Computed values

Compound	Symmetry	Theory	Result
strontium zirconium tin oxide Sr2ZrSnO6	Amm2, #38	MACE-MPA-0+D3(BJ) (machine-learned potential)	ΔHf -3.0 eV/atom
TaReS3Te	P3m1, #156	PBE+D3(BJ)	DOS within ~0.2 eV of EF 0.950 states/eV per atom